At the r2SCAN level, Ga on As's site at the As core of the perfect 60° dislocation in gallium arsenide (GaAs) (space group No. 216) (Burgers vector 1/2⟨110⟩, line along ⟨110⟩, glide plane (111), core structure: glide set, with a 5/7 ring and a single period, one defect per 16.0 Å of line) shows a distance from Ga to its nearest atom (in the bulk, charge -1) of 2.38 Å, a Löwdin charge of Ga (in the bulk, charge -1) of -0.25 e and a Hirshfeld moment of Ga (in the bulk, charge -1) of 0.20 μB.